| formula | space group | system | method | remark | D(E) averaged from about 0.4 eV below to about 0.4 eV above E_F [states/eV per atom] |
|---|---|---|---|---|---|
| TiMoN2 | P3m1 | O substituting for N (site 2 of 4), 6.25% O | r2SCAN meta-GGA | doubtful: the average over energy may be far from the value at the Fermi level itself, and can even change the other way | 0.434 |